Calculated properties

compound & symmetry & method & remark & enthalpy of mixing ΔH_mix from the Cmmm end members Ca2IrO4 and Mn2IrO4 [meV per atom] \\
\hline
monoclinic CaMnIrO4 & P2/m, #10 & AM05 & doubtful: it includes the strain energy of another functional's geometry & -29.94 \\